First-principles data

| formula | system | method | remark | electronic energy change of the reaction, ΔE [eV] | ΔrG at 200 °C, pi = 1 bar for every gas [eV] | ΔrG at 300 °C, pi = 1 bar for every gas [eV] | ΔrG at 400 °C, pi = 1 bar for every gas [eV] |
|---|---|---|---|---|---|---|---|
| reaction WH2Cp2(g) + 10 HCOOH(g) → W(s) + 20 CO(g) + 16 H2(g) | - | r²SCAN+rVV10//rev-vdW-DF2 | this method missed its lab check, putting depositions too far uphill | 25.27 | 4.60 | 1.13 | -2.36 |
| reaction Cu(dmap)2(g) + 2 Al(CH3)3(g) → Cu(s) + 2 Al(dmap)(CH3)2(g) + 2 CH3(g) | dmap: 1-dimethylamino-2-propoxide | rev-vdW-DF2 | this method missed its lab check, putting depositions too far uphill | -1.20 | -1.73 | -1.82 | -1.91 |
| reaction 5 Ti(N(CH3)2)4(g) + 3/2 Si3H8(g) → Ti5Si3(s) + 20 CH3NCH2(g) + 13 H2(g) + 3/2 SiH4(g) | - | rev-vdW-DF2 | this method missed its lab check, putting depositions too far uphill | 26.05 | 4.37 | 0.59 | -3.22 |
| the reaction TaCp(CO)4(g) + 2 SiH4(g) → TaSi2(s) + 5/2 C2H4(g) + 4 CO(g) + 3/2 H2(g) | - | rev-vdW-DF2 | this method missed its lab check, putting depositions too far uphill | 2.12 | -1.27 | -1.98 | -2.68 |
| reaction Co(iPr-amd)2(g) + 2 Al(CH3)3(g) → Co(s) + 2 Al(iPr-amd)(CH3)2(g) + 1/2 CH3CH2CH3(g) + 1/2 CH4(g) | iPr-amd: N,N'-diisopropylacetamidinate | RPBE//rev-vdW-DF2 | this method missed its lab check, putting depositions too far uphill | -4.64 | -4.26 | -4.21 | -4.15 |
| the reaction Mo((CH3)3CN)2(N(CH3)2)2(g) + 2 SiH3CH3(g) → MoSi2(s) + 2 (CH3)3CNH2(g) + 2 CH3NCH2(g) + C2H4(g) + 3 H2(g) | - | rev-vdW-DF2 | this method missed its lab check, putting depositions too far uphill | 0.95 | -2.34 | -2.96 | -3.60 |
| reaction Ru(cymene)(chd)(g) + 5 CH3CH2OH(g) → Ru(s) + 5 CH3CHO(g) + 8 C2H4(g) | chd: 1,3-cyclohexadiene, cymene: p-cymene | optB88-vdW//rev-vdW-DF2 | this method missed its lab check, putting depositions too far uphill | 6.89 | 0.09 | -1.13 | -2.34 |
| reaction 5 MoCl4(g) + 29/3 SiH3CH3(g) → Mo5Si3(s) + 20/3 SiCl3CH3(g) + 13 H2(g) + 3 CH4(g) | - | rev-vdW-DF2 | this method missed its lab check, putting depositions too far uphill | -19.53 | -22.27 | -22.79 | -23.35 |
| reaction Ir(C2H4)2Cp(g) + 9/4 H2O(g) → Ir(s) + 7/8 CpH(g) + 7/4 C2H4(g) + 9/8 CO2(g) + 21/8 H2(g) | - | RPBE//rev-vdW-DF2 | this method missed its lab check, putting depositions too far uphill | 0.52 | -2.03 | -2.44 | -2.86 |
| the reaction Ni(Me-amd)2(g) + 8 N2O(g) → Ni(s) + 4 CO2(g) + 4 HCN(g) + 7 H2(g) + 8 N2(g) | Me-amd: N,N'-dimethylacetamidinate | optB88-vdW//rev-vdW-DF2 | this method missed its lab check, putting depositions too far uphill | -12.31 | -23.54 | -25.45 | -27.40 |
| reaction Ti(N(CH3)2)2Cl2(g) + 3 SiH3Cl(g) → TiSi2(s) + 2 CH3NCH2(g) + SiCl2(g) + 4 H2(g) + 3 HCl(g) | - | rev-vdW-DF2 | this method missed its lab check, putting depositions too far uphill | 6.16 | 2.09 | 1.36 | 0.61 |
| the reaction Rh(hfac)(CO)2(g) + AlH3(N(CH3)3)(g) → Rh(s) + AlH2(hfac)(g) + N(CH3)3(g) + 2 CO(g) + 1/2 H2(g) | hfac: hexafluoroacetylacetonate | RPBE//rev-vdW-DF2 | this method missed its lab check, putting depositions too far uphill | 0.20 | -1.66 | -2.01 | -2.36 |